triclinic C13H20N2O (prilocaine) (space group P-1, #2), F_O defect by r2SCAN+rVV10 with HSE06 band edges => (+1/0) CTL above the VBM 1.77 eV, donor ionization energy (+1/0) 3.52 eV, acceptor ionization energy (0/-1) 3.44 eV, (0/-1) CTL below the CBM 1.84 eV
tetragonal ordered Mg0.5Cd0.5Se (space group P-4m2, #115), H_i defect by r2SCAN+rVV10 with HSE06 band edges => (+1/-1) CTL above the VBM 1.71 eV, (+1/-1) CTL below the CBM 0.79 eV
SrMg2As2 (space group P-3m1), Li on Mg's site by r2SCAN+rVV10 with HSE06 band edges => acceptor ionization energy (0/-1) 0.05 eV, (0/-1) CTL below the CBM 1.90 eV
CaCu5-type SrPt5 (0001), outermost layer SrPt2, subsurface 3 Pt and, on the other side, outermost layer 3 Pt, subsurface SrPt2 by r²SCAN => mean E_surf 1.90 J m-2, mean tensile surface stress τ (in-plane average) 1.8 N/m